Calculated properties

| Formula | System | Functional | Remark | Result |
|---|---|---|---|---|
| clean Al(111) | ordered monolayer of the alkyne C14H26 (R-C≡CH → RCC* + ½ H2, R = dodecyl), coverage 4.84 molecules nm⁻², 1 per surface cell | rev-vdW-DF2 | this kind of calculation missed its lab check; such changes were mostly too negative; a thicker slab binds a little more weakly | WF shift vs. uncoated substrate -1.45 eV |
| H-passivated Si(110) surface with one H per top-layer Si | ordered monolayer of the alkene C20H40 (Si-H* + R-CH=CH2 → Si-CH2CH2R*, R = octadecyl), coverage 3.19 molecules nm⁻², 2 per surface cell | BEEF-vdW on rev-vdW-DF2 geometries | this kind of calculation missed its lab check; such changes were mostly too negative | work function shift ΔΦ on coating (vacuum-level step, excluding band bending) -0.53 eV |
| clean Pt(111) | ordered monolayer of the phosphonic acid C6H7O3P (R-PO(OH)2 → RPO3H* + ½ H2, R = phenyl), coverage 3.75 molecules nm⁻², 1 per surface cell | rev-vdW-DF2 | this kind of calculation missed its lab check; such changes were mostly too negative | WF shift vs. uncoated substrate -1.96 eV |
| bare Ta(110) | ordered monolayer of the sulfonic acid C10H5F17O3S (R-SO3H → RSO3* + ½ H2, R = 1H,1H,2H,2H-perfluorodecyl), 3.72 molecules per nm², 2 per cell | rev-vdW-DF2 | this kind of calculation missed its lab check; such changes were mostly too negative | WF shift vs. uncoated substrate -1.23 eV |
| bare rutile GeO2(110) | ordered monolayer of the thiol C4H10S (R-SH → RS* + H*, R = butyl, H* on a surface anion), 3.74 molecules per nm², 2 per cell | optB88-vdW on rev-vdW-DF2 geometries | this kind of calculation missed its lab check; sensitive to the slab's thickness; such changes were mostly too negative | work function shift ΔΦ on coating (vacuum-level step, excluding band bending) -1.89 eV |
| bare Ni(111) | ordered monolayer of the sulfonic acid C8H18O3S (R-SO3H → RSO3* + ½ H2, R = octyl), 4.81 molecules per nm², 1 per cell | rev-vdW-DF2 | this kind of calculation missed its lab check; such changes were mostly too negative | WF shift vs. uncoated substrate -0.65 eV |
| bare rutile TiO2(110) | ordered monolayer of the amine C18H39N (R-NH2 → RNH2*, R = octadecyl), 3.49 molecules per nm², 2 per cell | BEEF-vdW on rev-vdW-DF2 geometries | this kind of calculation missed its lab check; sensitive to the slab's thickness; such changes were mostly too negative | work function shift ΔΦ on coating (vacuum-level step, excluding band bending) -2.12 eV |
| clean Co(0001) | ordered monolayer of the thiol C11H25NS (R-SH → RS* + ½ H2, R = 11-aminoundecyl), coverage 3.81 molecules nm⁻², 1 per surface cell | rev-vdW-DF2 | this kind of calculation missed its lab check; such changes were mostly too negative | WF shift vs. uncoated substrate -2.06 eV |
| bare CoSi2(111), ending in a Si-Co-Si trilayer | ordered monolayer of the amine C18H39N (R-NH2 → RNH2*, R = octadecyl), coverage 4.1 molecules nm⁻², 2 per surface cell | r²SCAN+rVV10 on rev-vdW-DF2 geometries | this kind of calculation missed its lab check; such changes were mostly too negative; not every molecule is bonded to the surface | WF shift vs. uncoated substrate -2.52 eV |
| bare MgO(100) surface | ordered monolayer of the amine C10H6F17N (R-NH2 → RNH2*, R = 1H,1H,2H,2H-perfluorodecyl), coverage 3.79 molecules nm⁻², 2 per surface cell | r²SCAN+rVV10 on rev-vdW-DF2 geometries | this kind of calculation missed its lab check; such changes were mostly too negative | work function shift ΔΦ on coating (vacuum-level step, excluding band bending) -0.41 eV |
| clean monoclinic ZrO₂(001) | ordered monolayer of the sulfonic acid C6H6O3S (R-SO3H → RSO3* + H*, R = phenyl, H* on a surface anion), coverage 2.48 molecules nm⁻², 2 per surface cell | BEEF-vdW on rev-vdW-DF2 geometries | this kind of calculation missed its lab check; such changes were mostly too negative; the surface may rebuild to a lower form; includes a rearrangement of the surface | work function shift ΔΦ on coating (vacuum-level step, excluding band bending) -0.89 eV |
| bare NiAl(110) | ordered monolayer of the thiol C6H6S (R-SH → RS* + ½ H2, R = phenyl), 4.33 molecules per nm², 2 per cell | r²SCAN+rVV10 on rev-vdW-DF2 geometries | this kind of calculation missed its lab check; such changes were mostly too negative | WF shift vs. uncoated substrate -1.71 eV |